At the HSE06 hybrid DFT level, substitutional Y on the Zr site complexed with substitutional Cl on the O site in monoclinic ZrO2 (charge +1, spin 1/2, on the O site with 3 Zr at a mean 2.09 Å, about C1 symmetry, nucleus: O with 3 Zr at 2.04 to 2.18 Å, 2.65 Å from the atom with the most spin) (remark: this charge is never the stable one) shows an isotropic hyperfine parameter a for ¹⁷O of -8.52 MHz, an A_dip(¹⁷O) (A∥ = A_iso + 2A_dip) of -8.18 MHz, a ¹⁷O NQCC of -0.87 MHz, a η_Q of 0.53, a Voronoi atomic spin population ρ of 0.046 electrons and a spin-up minus spin-down s occupation in the atom's PAW sphere of 0.001 electrons. According to HSE06 hybrid DFT, an O interstitial complexed with substitutional La on the Al site in alpha-Al2O3 [R-3c, no. 167] (charge +2, spin 1, about C1 symmetry, nucleus: O with 1 O at 1.32 Å, 1 Al at 1.79 Å and 1 La at 2.52 Å, part of the defect, 3.96 Å from the atom with the most spin) has an isotropic hyperfine parameter a for ¹⁷O of -21.1 MHz, an A_dip(¹⁷O) (A∥ = A_iso + 2A_dip) of -46.4 MHz, a ¹⁷O NQCC of 14.6 MHz, a η_Q of 0.84, a Voronoi atomic spin population ρ of 0.507 electrons and a spin-up minus spin-down s occupation in the atom's PAW sphere of 0.008 electrons.